[DFT (r2SCAN)] Mg3InN3 (space group R3m): shear modulus G = 63 GPa, modulus of elasticity = 162 GPa
[LDA against the same mixture] PrCo2As2 (space group I4/mmm), compare: mixture: ΔE_LDA vs. competing-phase mixture = -66 meV atom⁻¹
[DFT (r2SCAN)] Ga5C (space group C2/m): average volume per atom = 17.7 Å³/atom
[DFT (r2SCAN)] BeSi2O5 (space group Pnma): net spin moment = 0.00 μB per atom
[DFT (PBEsol)] PrCd3 (311) surface (space group Fm-3m): surface energy = 0.94 J/m²
[DFT (r2SCAN)] AlNb2N3 (10-12) surface (space group P63/mmc): work function = 4.81 eV
[DFT (r2SCAN)] Mn3FeTiN4 (021) surface (space group Cmm2) (remark: perhaps lowered by a distortion): surface energy = 0.99 J/m²
[r²SCAN+rVV10] PdOsS3 (space group P63/mmc): E_form = -0.09 eV/atom